Hg3Ge [R-3m] | r²SCAN+rVV10 | width of the hyperbolic energy window 0.00 eV | CIE 1976 a,b chroma 2 | perceptual lightness L* 89 | a* 0.00 | b* component in CIE L*a*b* color space 2 | smallest eigenvalue of the plasma frequency tensor 5.61 eV
Y2HS2 [P63/mmc] | r²SCAN+rVV10 | width of the hyperbolic energy window 0.00 eV | CIE 1976 a,b chroma 16 | perceptual lightness L* 53 | a* 6 | b* component in CIE L*a*b* color space 15 | smallest eigenvalue of the plasma frequency tensor 2.86 eV
hexagonal Pd2Ge [P-62m] | r2SCAN | width of the hyperbolic energy window 0.00 eV | CIE 1976 a,b chroma 5 | perceptual lightness L* 81 | a* -5 | b* component in CIE L*a*b* color space 3 | smallest eigenvalue of the plasma frequency tensor 4.56 eV
orthorhombic MgAgGa [Pnma] | r2SCAN | width of the hyperbolic energy window 0.00 eV | CIE 1976 a,b chroma 5 | perceptual lightness L* 85 | a* 1 | b* component in CIE L*a*b* color space -5 | smallest eigenvalue of the plasma frequency tensor 4.85 eV
LiBa2Bi2Sb [I4mm] | r²SCAN+rVV10 | width of the hyperbolic energy window 1.69 eV | CIE 1976 a,b chroma 17 | perceptual lightness L* 61 | a* 17 | b* component in CIE L*a*b* color space -4 | smallest eigenvalue of the plasma frequency tensor 0.36 eV
monoclinic NaAcSb2Se [P21/m] | r²SCAN+rVV10 | width of the hyperbolic energy window 0.27 eV | CIE 1976 a,b chroma 8 | perceptual lightness L* 77 | a* -1 | b* component in CIE L*a*b* color space 8 | smallest eigenvalue of the plasma frequency tensor 0.59 eV
tetragonal indium bismuthide [P4/nmm] | r2SCAN | width of the hyperbolic energy window 0.00 eV | CIE 1976 a,b chroma 9 | perceptual lightness L* 88 | a* -1 | b* component in CIE L*a*b* color space 9 | smallest eigenvalue of the plasma frequency tensor 3.41 eV
hexagonal LiBa2Ge3 [P6/mmm] | r2SCAN | width of the hyperbolic energy window 0.00 eV | CIE 1976 a,b chroma 5 | perceptual lightness L* 66 | a* 3 | b* component in CIE L*a*b* color space -4 | smallest eigenvalue of the plasma frequency tensor 1.61 eV
orthorhombic Lu2Pt [Pnma] | r²SCAN+rVV10 | width of the hyperbolic energy window 0.00 eV | CIE 1976 a,b chroma 5 | perceptual lightness L* 76 | a* -3 | b* component in CIE L*a*b* color space 4 | smallest eigenvalue of the plasma frequency tensor 1.77 eV
orthorhombic AcSbTe2 [Amm2] | r2SCAN | width of the hyperbolic energy window 2.22 eV | CIE 1976 a,b chroma 28 | perceptual lightness L* 79 | a* -2 | b* component in CIE L*a*b* color space 28 | smallest eigenvalue of the plasma frequency tensor 0.23 eV
AlB2-type CaGa2 [P6/mmm] | r2SCAN | width of the hyperbolic energy window 0.00 eV | CIE 1976 a,b chroma 21 | perceptual lightness L* 77 | a* -1 | b* component in CIE L*a*b* color space 21 | smallest eigenvalue of the plasma frequency tensor 4.34 eV
rhombohedral Sn2Sb3Te2 [R-3m] | r2SCAN | width of the hyperbolic energy window 0.00 eV | CIE 1976 a,b chroma 2 | perceptual lightness L* 90 | a* -1 | b* component in CIE L*a*b* color space -2 | smallest eigenvalue of the plasma frequency tensor 5.72 eV
NiAs-type TiAs [P63/mmc] | r2SCAN | width of the hyperbolic energy window 0.00 eV | CIE 1976 a,b chroma 3 | perceptual lightness L* 73 | a* 1 | b* component in CIE L*a*b* color space 3 | smallest eigenvalue of the plasma frequency tensor 2.98 eV
cubic Li12SrHg [Fm-3c] | r2SCAN | width of the hyperbolic energy window 0.00 eV | CIE 1976 a,b chroma 2 | perceptual lightness L* 97 | a* -1 | b* component in CIE L*a*b* color space 2 | smallest eigenvalue of the plasma frequency tensor 4.62 eV
BaBi3Po6 [R-3m] | r²SCAN+rVV10 | width of the hyperbolic energy window 0.00 eV | CIE 1976 a,b chroma 5 | perceptual lightness L* 84 | a* -1 | b* component in CIE L*a*b* color space -4 | smallest eigenvalue of the plasma frequency tensor 1.10 eV
rhombohedral ordered Na1.5Li0.5F [R-3m] | r²SCAN+rVV10 | width of the hyperbolic energy window 2.54 eV | CIE 1976 a,b chroma 3 | perceptual lightness L* 86 | a* 1 | b* component in CIE L*a*b* color space -2 | smallest eigenvalue of the plasma frequency tensor 0.69 eV